Computed values

We ran r2SCAN+U on CrCsF6Mg (space group Imma, No. 74) and found that its volume is 15.1 Å³/atom.

When BMnO5Y (space group P2_1/c, No. 14) is calculated with r2SCAN+U, the volume is 10.7 Å³/atom.

We ran DFT (r2SCAN) on CoW (space group P4/mmm, No. 123) and found that its volume is 13.2 Å³/atom.

We ran DFT (r2SCAN) on N4Si2Zr (space group R-3, No. 148) and found that its volume is 12.1 Å³/atom.

When CoMoS6Ti (space group R-3m, No. 166) is calculated with r2SCAN+rVV10, the volume is 17.6 Å³/atom.

We ran DFT (r2SCAN) on DyN2Zr3 (space group R-3m, No. 166) and found that its volume is 17.5 Å³/atom.

We ran r2SCAN+rVV10 on O3SnW (space group P4/nmm, No. 129) and found that its volume is 18.5 Å³/atom.

We ran r2SCAN+rVV10 on Co4Ge4MgMo3 (space group I-42m, No. 121) and found that its volume is 14.6 Å³/atom.

We ran DFT (r2SCAN) on SnSi6 (space group P-3m1) and found that its volume is 21.3 Å³/atom.

We ran r2SCAN+U on V3(PO4)2 (vanadium(II) phosphate) (space group Cmce, No. 64) and found that its volume is 10.3 Å³/atom.

We ran DFT (r2SCAN) on MoOs8Ir (space group Amm2) and found that its volume is 14.2 Å³/atom.

When CNb8 (space group Pmn2_1, No. 31) is calculated with DFT (r2SCAN), the volume is 16.7 Å³/atom.

When O5Ru2Zn2 (space group Pmn2_1, No. 31) is calculated with DFT (r2SCAN), the volume is 11.3 Å³/atom.

We ran DFT (r2SCAN) on Fe6Pd (space group C2/m) and found that its volume is 12.4 Å³/atom.

When Eu3Hf3Sb4 (space group C2/m, No. 12) is calculated with DFT (r2SCAN), the volume is 29.9 Å³/atom.

When BiFMg2Se3 (space group C2/m, No. 12) is calculated with r2SCAN+rVV10, the volume is 21.5 Å³/atom.

We ran r2SCAN+rVV10 on InTe3V (space group R-3m, No. 166) and found that its volume is 31.7 Å³/atom.

When Co2H2Mn3O12Si (space group Pm, No. 6) is calculated with r2SCAN+rVV10, the volume is 8.0 Å³/atom.

We ran r2SCAN+rVV10 on Cu5Sb3Th (space group Pm, No. 6) and found that its volume is 19.1 Å³/atom.

When Cu5Pd4 (space group P-3m1, No. 164) (NSP calculation) is calculated with DFT (r2SCAN), the volume is 13.1 Å³/atom.

We ran r2SCAN+U on F5Fe3O2 (space group P2_1/c, No. 14) and found that its volume is 11.8 Å³/atom.

When FeLi2O3 (space group Cmc2_1, No. 36) is calculated with r2SCAN+U, the volume is 10.7 Å³/atom.

When HfN5PZn3 (space group Cm, No. 8) is calculated with r2SCAN+rVV10, the volume is 11.0 Å³/atom.

When LiO6RuSr3 (space group R-3c, No. 167) is calculated with DFT (r2SCAN), the volume is 13.5 Å³/atom.